At the revPBE level, a sheet of Pt3Se4S2 (remark: doubtful: it includes the strain energy of another functional's geometry) shows an enthalpy of mixing from the two-dimensional end members PtSe2 and PtS2 of the same structure type of 5.308 meV per atom.